compound & space group & case & method & remark & result \\
\hline
BiILaNa & P4/mmm & - & rev-vdW-DF2 & doubtful: it includes the strain energy of another functional's geometry & formation energy -1.17 eV per atom \\
NiPdSi$_2$ & P2$_1$/m & -1.5% biaxial strain in the (001) plane & PBEsol & - & calculated band gap 0.00 eV \\
corundum-type rhodium sesquioxide & - & +3% biaxial strain in the (0001) plane, other dimensions held & r2SCAN+D3(BJ) & without LO-TO splitting & highest zone-center phonon 569 cm⁻¹ \\
ordered GeS$_{0.25}$Se$_{0.75}$ & Pm & +1% uniaxial strain along [001] & HSE06@PBE & doubtful: the step to a band edge, which was taken from another method's bands, may not hold here & calculated smallest direct gap 1.508 eV \\